Calculated properties

r2SCAN meta-GGA predicts that an O atom (neighbours Zn at 1.86 Å (which has 2 O), Zn at 2.00 Å (4 O), Zn at 2.01 Å (4 O), Zn at 2.04 Å (4 O); 2.8 Å from the defect) at an O vacancy (charge +1; the missing O was bonded to 1 Ga and 2 Zn; nearest metals Zn at 1.8 Å, Ga at 1.8 Å, Zn at 2.3 Å, Zn at 2.6 Å and Zn at 3.2 Å) in amorphous-phase InGaZnO₄ (remark: not checked against measurements; a learned potential made the glass; it may ionize in a larger cell; this form is never the stable one in HSE06) has an isotropic ¹⁷O hyperfine coupling of -42.2 MHz, a principal ¹⁷O hyperfine value (smallest in size) of -28.2 MHz, a principal ¹⁷O hyperfine value (middle in size) of -28.7 MHz and a principal ¹⁷O hyperfine value (largest in size) of -69.7 MHz.